At the r2SCAN+rVV10 level, a single F adatom on Cu(110) shows a d_min(adatom–Cu) at the saddle point of the lowest-energy hopping path of 1.96 angstrom, a zTS − z_top(clean) for the lowest-barrier hop of 1.12 angstrom, a q_Bader at the saddle point of the easiest hop of -0.74 e and a magnitude of the adatom's Hirshfeld spin moment at the transition state of the lowest-barrier hop of 0.00 Bohr magnetons.